DFT results

r2SCAN+rVV10 predicts that a (11-20)-oriented Hf4CoBaK3O12 surface [#156] has an E_vac − E_VBM of 5.41 eV.

r²SCAN gives a (0001)-oriented Sn2BaSb2 surface [#166] an E_vac − E_VBM of 3.90 eV.